First-principles data

rev-vdW-DF2 predicts that the reaction Rh(Me-amd)(CO)2* → Rh(CH3NC(CH3)NCH2)(CO)2* + H* on Rh(111) precovered with 1.9 Me-amd per nm² (1.57 nm² cell, Me-amd: N,N'-dimethylacetamidinate) has a C-H distance in the transition state (breaking bond) of 1.59 Å, a magnitude of the transition state's imaginary frequency (rigid slab) of 893 cm-1, a net Bader charge on the adsorbate in the transition state of -0.73 e and a zero-point correction to the forward barrier of -0.16 eV.